| formula | symmetry | functional | remark | alloy formation enthalpy from the Pm-3m parent compounds Au3Cu and Hg3Cu [meV atom⁻¹] |
|---|---|---|---|---|
| HgAu5Cu2 | I4/mmm, #139 | MACE-MPA-0 (machine-learned potential) | doubtful: the cell and its end members may not have kept one structure | -0.155 |
| Hg2AuCu | P4/mmm, #123 | r2SCAN+SOC | doubtful: the cell and its end members may not have kept one structure | -6.128 |